DFT results

crystal & space group & case & theory & remark & γ_surf [J/m2] \\
\hline
CuNaO₂ & #12 & (10-1)-oriented surface & r2SCAN & - & 0.34 \\
Zr₃Y₂Si₄ & #92 & (103)-oriented surface & r2SCAN+rVV10 & - & 2.02 \\
MoB & I41/amd & (001) surface & r2SCAN & - & 2.90 \\
Li₂GeO₃ & #36 & (100)-oriented surface & r2SCAN+rVV10 & - & 0.79 \\
HgTlCl₃ & #62 & (010)-oriented surface & r2SCAN+rVV10 & - & 0.28 \\
RuH & Fm-3m & (311) surface & r2SCAN & - & 1.81 \\
Sb₄Te₃Se₃ & #8 & (40-1)-oriented surface & r2SCAN+rVV10 & - & 0.31 \\
Co₃Ni₂O₈ & #12 & (20-1)-oriented surface & r2SCAN & - & 1.16 \\
SnGa₄Sb₂Se & #121 & (211)-oriented surface & r2SCAN+rVV10 & - & 0.67 \\
ZnAg₃Ca₄ & #25 & (110)-oriented surface & r2SCAN+rVV10 & - & 0.80 \\
TiAl3-type TlPd₃ & #139 & (100)-oriented surface & r2SCAN & - & 1.28 \\
MgH₂ & #61 & (001)-oriented surface & r2SCAN & - & 0.56 \\
Hg2SnSiP4 & I-4 & (103) surface & r2SCAN+rVV10 & - & 0.82 \\
GaAg₂TlTe₄ & #82 & (132)-oriented surface & r2SCAN+rVV10 & may be polar & 0.44 \\
Hf₇AuO₁₆ & #1 & (110)-oriented surface & r2SCAN & - & 1.42 \\
SnHgAg₂Te₃S & #1 & (011)-oriented surface & r2SCAN+rVV10 & - & 0.35 \\